First-principles data

| Formula | Space group | Case | Functional | (S²σ/τ)_max at T = 300 K [×10¹⁰ W/(m K² s)] | (S²σ/τ)_max at T = 600 K [×10¹⁰ W/(m K² s)] | (S²σ/τ)_max at T = 900 K [×10¹⁰ W/(m K² s)] |
|---|---|---|---|---|---|---|
| BaCuScSe₂Te | Cmcm | free holes | HSE06 with spin–orbit coupling | 3.8 | 11 | 18 |